Computed values

We ran r²SCAN on cubic CaO [Fm-3m, #225] (tensile loading in the [111] direction, uniaxial stress state) (remark: past the first instability in r2SCAN) and found that its interatomic distance of the most elongated Ca-O neighbor pair at 20% strain in tension is 2.538 Å, its interatomic distance of the most elongated Ca-O neighbor pair at 22.5% strain in tension is 2.563 Å, its interatomic distance of the most elongated Ca-O neighbor pair at 25% strain in tension is 2.589 Å, its interatomic distance of the most elongated Ca-O neighbor pair at 27.5% strain in tension is 2.617 Å, its interatomic distance of the most elongated Ca-O neighbor pair at 30% strain in tension is 2.646 Å and its interatomic distance of the most elongated Ca-O neighbor pair at 32.5% strain in tension is 2.675 Å.